Calculated properties

With DFT-PBEsol, we obtain for 7 atomic layers of Ta-terminated rocksalt TaN(111) between CsCl-type RhAl(110) leads (layers named in order from the bottom, domain matching 8:12:8 in surface cells, strain within 2.9%, close-packed rows offset in azimuth by 7° then 7° relative to the preceding layer) (remark: the same calculation in r2SCAN missed its lab check; an idealized interface; a layer is distorted or partly rebuilt) a work of adhesion (between the TaN and the upper RhAl) of 3.92 J/m².
With DFT-PBEsol, we obtain for the fcc Al(111) / C11b MoSi2(110) junction (listed from the bottom up, matched at 7:3 surface cells, strained by up to 2.5%, each crystal's close-packed rows turned from the last one's by 19°) (remark: the same calculation in r2SCAN missed its lab check; an idealized interface) a work of adhesion (between the lower Al and the upper MoSi2) of 2.55 J/m².
Calculations on the fcc Cu(111) / Lu-terminated C15 Al2Lu(111) junction (written bottom/top, 13:3 surface unit cells matched, mismatch strain up to 1.7%, each crystal twisted by 16° from the previous one (close-packed rows)) with DFT-PBEsol (remark: the same calculation in r2SCAN missed its lab check; an idealized interface) yield a work of adhesion (between the lower Cu and the upper Al2Lu) of 2.88 J/m².
Calculations on the fcc Cu(111) / Y-terminated CrB-type YSi(010) junction (stacking listed from the bottom, 6:2 coincidence supercell, up to 1.1% strain, close-packed rows aligned) with DFT (r2SCAN) (remark: this method missed its lab check; an idealized interface) yield a work of adhesion (between the lower Cu and the upper YSi) of 2.01 J/m².
Calculations on the Al-terminated θ-CuAl2(110) / one sheet of h-BN / Al-terminated θ-CuAl2(110) junction (ordered from the bottom up, 1:4:1 surface-cell coincidence, maximum strain 2.2%, close-packed rows of each crystal rotated from the preceding one's by 28° then 28°, zigzag rows for the 2D layer) with vdW-DF-cx (remark: the same calculation in r2SCAN missed its lab check; an idealized interface) yield a work of adhesion (between the h-BN and the upper CuAl2) of 0.43 J/m².
Calculations on the bcc Mo(110) / 7 atomic planes of Ta-terminated WC-type TaN(0001) / bcc Mo(110) junction (listed from the bottom up, matched at 15:14:15 surface cells, strained by up to 0.9%, close-packed rows parallel) with DFT (r2SCAN) (remark: this method missed its lab check; an idealized interface; it has moments that may be an artifact) yield a work of adhesion (between the TaN and the upper Mo) of 5.78 J/m².
Calculations on the hcp Ru(0001) / 4 atomic planes of bcc Ta(110) / CsCl-type NiAl(110) junction (layers named in order from the bottom, domain matching 15:12:8 in surface cells, strain within 2.5%, close-packed rows offset in azimuth by 4° then 4° relative to the preceding layer) with DFT-PBEsol (remark: the same calculation in r2SCAN missed its lab check; an idealized interface) yield a work of adhesion (between the lower Ru and the Ta) of 5.43 J/m² and a work of adhesion (between the Ta and the upper NiAl) of 3.68 J/m².
Calculations on the CsCl-type NiAl(110) / Si-terminated fluorite CoSi2(111) junction (listed from the bottom up, strained by up to 2.8%, each crystal's close-packed rows turned from the last one's by 9°) with DFT-PBEsol (remark: the same calculation in r2SCAN missed its lab check; an idealized interface) yield a work of adhesion (between the lower NiAl and the upper CoSi2) of 2.68 J/m².
With DFT-PBEsol, we obtain for the C11b MoSi2(110) / C54 TiSi2(001) junction (listed from the bottom up, strained by up to 2.8%, close-packed rows parallel, with a the shortest axis and c the longest) (remark: the same calculation in r2SCAN missed its lab check; an idealized interface) a work of adhesion (between the lower MoSi2 and the upper TiSi2) of 4.44 J/m².
Calculations on the bcc Mo(110) / R-3m CaSi2(11-20) junction (written bottom/top, 10:1 surface unit cells matched, mismatch strain up to 1.4%, each crystal twisted by 1° from the previous one (close-packed rows)) with RPBE (remark: the same calculation in r2SCAN missed its lab check; an idealized interface) yield a work of adhesion (between the lower Mo and the upper CaSi2) of 2.31 J/m².
With DFT-PBEsol, we obtain for the coincidence interface of Ir(111) with N-terminated WC-type TaN(0001) (16:13 surface unit cells, twist angle 13.9°, in-plane strain in TaN of 2.7% and 2.7%) (remark: the same calculation in r2SCAN missed its lab check; an idealized interface; the parted face is only metastable) a work of adhesion of 2.46 J/m² and a work of separation (each face keeping its interfacial atoms) of 3.20 J/m².
Calculations on the coincidence interface of Ru(0001) with N-terminated wurtzite AlN(000-1) (4:3 surface unit cells, twist angle 30°, in-plane strain in AlN of 0.5% and 0.5%) with RPBE (remark: the same calculation in r2SCAN missed its lab check; an idealized interface) yield a work of adhesion of 2.86 J/m².